Zr$_{3}$Ti$_{3}$GaBiSb (P-6) by r2SCAN => density of states N(E) averaged over approximately E$_{F}$ ± 0.4 eV 0.486 states/eV per atom, enthalpy of mixing ΔH$_{mix}$ from the P-62m end members Zr$_{3}$Ti$_{3}$GaSb$_{2}$ and Zr$_{3}$Ti$_{3}$GaBi$_{2}$ 1.278 meV/atom